Computed values

a single Al adatom at a close-packed step of Ag(100) by transition-state theory on r2SCAN+rVV10 (remark: this method missed its lab check on barriers; the prefactor is assumed, and may be tenfold off) -> rate per path of descending the step by exchange (25 °C) 2.5e+08 s⁻¹, rate per path of descending the step by exchange (100 °C) 1.9e+09 s⁻¹, rate per path of descending the step by exchange (250 °C) 2e+10 s⁻¹, rate per path of descending the step by exchange (400 °C) 7.1e+10 s⁻¹